Calculated properties

According to PBEsol, InAl3N3As (Pm) (at p = 4 GPa) has a lowest optical phonon at the zone centre (negative if imaginary) of 73.62 cm⁻¹.

According to HSE06, RbLiWO4 (I-4) has a calculated band gap of 6.39 eV.

At the PBEsol level, CdPbSSe (P3m1) shows a mean electronic relative permittivity of 7.883 and a long-wavelength refractive index (mean over directions) of 2.808.

According to HSE12s, Ag8CuNi (Cmmm) has a calculated band gap of 0.00 eV.

According to mTASK, ordered Mg0.5Cd0.5GeAs2 (I-4) (uniaxial strain ε = +1% along [100]) has a calculated smallest direct gap of 1.331 eV.

At the HSE06 level, InAl7N5AsP2 (Pm) (+2% uniaxial strain along [010]) shows a calculated band gap of 0.65 eV.

At the B3LYP+SOC level, LuBS3 (C2/m) shows a calculated smallest direct gap of 3.112 eV.

According to r²SCAN, ordered NbSe0.75S0.25 (P-6m2) has a density of 7.625 g/cm³, a mean distance to the nearest neighbour of 2.551 Å, a lattice constant a of 6.828 Å, a lattice constant c of 3.455 Å, a mean distance from S to its 6 nearest neighbours of 2.462 Å and a mean distance from Se to its 6 nearest neighbours of 2.681 Å.

According to SevenNet-l3i5 (machine-learned potential), InLaPt2Al2 (P-3m1) has a lowest optical phonon at the zone centre (negative if imaginary) of 46.86 cm⁻¹.

At the r²SCAN level, RbAlSi (P-6m2) shows a volume of 30.4 Å³/atom.

At the r²SCAN level, ordered Mg0.5Cd0.25Zn0.25O (I-42m) shows a formation energy of -2.11 eV/atom.

At the SevenNet-l3i5 (machine-learned potential) level, In5N4P (R3m) (at p = 5 GPa) shows a volume of 17.0 Å³/atom.

At the r²SCAN level, In2Ga3Sb5 (R3m) shows a calculated band gap of 0.00 eV. When Ga0.6In0.4Sb (alloy, F-43m) is measured, the band gap is 0.4 eV (polycrystal, 300 K, electrical and optical).

At the r²SCAN level, magnesium sesquicarbide (C2/m) (uniaxial strain ε = +2.4% along [001]) shows a lowest optical phonon at the zone centre (negative if imaginary) of 232.0 cm⁻¹.

At the revPBE0+SOC level, BaCaAg2As2 (P-3m1) (-2% biaxial strain in the (11-20) plane) shows a calculated smallest direct gap of 1.107 eV, an energy relative to the unstrained cell of 6.597 meV/atom and a mean in-plane stress, positive in tension of -2.156 GPa.

At the PBEsol level, Na8SF6 (R-3) shows a volume of 15.8 Å³/atom.